Simulation summary

r2SCAN+rVV10 predicts that Sn2TeSe (R-3m) has a shortest Sn–Se bond length of 3.01 Å and a shortest Sn–Te bond length of 3.15 Å.

r2SCAN+rVV10 predicts that C12H14N6O (Cc, No. 9) has a shortest C–H bond length of 1.08 Å, a shortest C–N bond length of 1.33 Å, a smallest nitrogen–nitrogen separation d_min of 1.35 Å and a shortest C–O bond length of 1.41 Å.

r2SCAN+rVV10 gives C8H20AuClN4O2 (C2/c, No. 15) a shortest H–O bond length of 0.98 Å, a shortest N–H bond length of 1.02 Å, a shortest H–C bond length of 1.09 Å, a shortest N–C bond length of 1.33 Å, a shortest Au–C bond length of 2.05 Å and a shortest H–Cl bond length of 2.12 Å.

DFT-r2SCAN predicts that NaBeBO3 (P-1) has a shortest B–O bond length of 1.36 Å, a shortest Be–O bond length of 1.58 Å and a shortest Na–O bond length of 2.25 Å.

DFT-r2SCAN gives MgTiZn2 (P4/mmm, No. 123) a shortest Mg–Zn bond length of 2.75 Å and a shortest Ti–Zn bond length of 2.75 Å.

r2SCAN+rVV10 predicts that CsLaGeI6 (P312) has a shortest Ge–I bond length of 3.01 Å, a shortest La–I bond length of 3.17 Å and a shortest Cs–I bond length of 3.75 Å.

r2SCAN+rVV10 predicts that B2H11LiN2 (P2_1/c, No. 14) has a shortest N–H bond length of 1.02 Å, a shortest B–H bond length of 1.21 Å and a shortest Li–H bond length of 1.95 Å.

r2SCAN+rVV10 predicts that MgMoO6Te (P2_12_12, No. 18) has a shortest Mo–O bond length of 1.71 Å, a shortest Te–O bond length of 1.89 Å and a shortest Mg–O bond length of 2.05 Å.

DFT-r2SCAN gives Ba2N2Rh (I4/mmm, No. 139) a shortest Rh–N bond length of 1.84 Å and a shortest Ba–N bond length of 2.83 Å.

DFT-r2SCAN gives Ga4Sr5 (C2/m, No. 12) a smallest gallium–gallium separation d_min of 2.54 Å and a shortest Sr–Ga bond length of 3.31 Å.

r2SCAN+rVV10 predicts that Cl6Fr2Np (Fm-3m, No. 225) has a shortest Np–Cl bond length of 2.61 Å and a shortest Fr–Cl bond length of 3.75 Å.

DFT-r2SCAN gives Sn3V12Zn (Pmmm, No. 47) a smallest vanadium–vanadium separation d_min of 2.39 Å, a shortest V–Zn bond length of 2.70 Å and a shortest V–Sn bond length of 2.78 Å.

r2SCAN+U gives MgMn3O8Zn2 (P1, No. 1) a shortest Mn–O bond length of 1.89 Å, a shortest Zn–O bond length of 1.91 Å and a shortest Mg–O bond length of 2.03 Å.

DFT-r2SCAN gives Li2O6PuTl (R3, No. 146) a shortest Li–O bond length of 1.97 Å, a shortest Pu–O bond length of 2.00 Å and a shortest Tl–O bond length of 2.21 Å.

DFT-r2SCAN predicts that Ni6Se2Sn (I4mm, No. 107) has a shortest Ni–Se bond length of 2.28 Å and a shortest Ni–Sn bond length of 2.59 Å.

r2SCAN+rVV10 predicts that Ba6Ge2NO (P2_1/c, No. 14) has a shortest Ba–N bond length of 2.71 Å, a shortest Ba–O bond length of 2.74 Å and a shortest Ba–Ge bond length of 3.34 Å.